First-principles data

tetragonal TiCr₅Ga₂ (#115), under uniaxial strain of +1.5% in the [100] direction / r2SCAN meta-GGA (remark: doubtful) / average nearest-neighbour interatomic distance 2.313 angstrom